Simulation summary

cubic Cu (Fm-3m), W_Cu-H_i pair, 108-site supercell, 1.81 Å apart, sharing 3 host neighbours, H beside 3 Cu
functional: r2SCAN meta-GGA
shortest H-Cu distance: 1.65 Å